DFT (PBEsol) run on TlYSe₂ (R3̄m) (remark: without LO-TO splitting) finished: highest-frequency Γ mode without LO–TO splitting = 197 1/cm